DFT results

* hexagonal NiSbU (P6_3/mmc): PBEsol spin polarization near the Fermi level 22.37 %, Voigt–Reuss–Hill shear modulus 32.29 GPa, Young's modulus E in the Hill approximation 89.24 GPa, elastic constant C11 161.9 GPa, elastic constant C12 147.0 GPa, elastic constant C13 88.35 GPa
* RhFeNi2O6 (R3), R3 order with 75% unlike pairs: PBEsol (remark: doubtful) spin polarization near the Fermi level -10.78 %
* rhombohedral CaLa2O6Rh (R-3), -1.5% biaxial strain in the (0001) plane: r²SCAN spin polarization near the Fermi level -99.54 %, max. atomic spin moment ms 0.570 μ_B, strain-induced change in total energy 4.912 meV/atom, ⟨σ∥⟩ (tension positive) -3.905 GPa
* trigonal Ba2Fe3O9Sr (P-3m1), +0.75% shear strain between [11-20] and [1-100]: r²SCAN spin polarization near the Fermi level 31.39 %, max. atomic spin moment ms 3.406 μ_B, tangential stress 0.788 GPa
* tetragonal Mn3Ni2Pd3Pt2 (P4mm): r²SCAN spin polarization near the Fermi level -37.25 %, max. atomic spin moment ms 4.082 μ_B
* UNi5Si3 (P4/mmm): PBEsol spin polarization near the Fermi level 42.29 %, Voigt–Reuss–Hill shear modulus 75.29 GPa, Young's modulus E in the Hill approximation 199.4 GPa, elastic constant C11 302.7 GPa, elastic constant C12 81.44 GPa, elastic constant C13 170.9 GPa
* trigonal MoO6V2 (P-31m), on the lattice of Ta2MoO6: vdW-DF2 spin polarization near the Fermi level 99.78 %, max. atomic spin moment ms 1.446 μ_B
* tetragonal Au2NpSn2 (I4/mmm): PBEsol (remark: not the ground state) spin polarization near the Fermi level 87.03 %, max. atomic spin moment ms 4.050 μ_B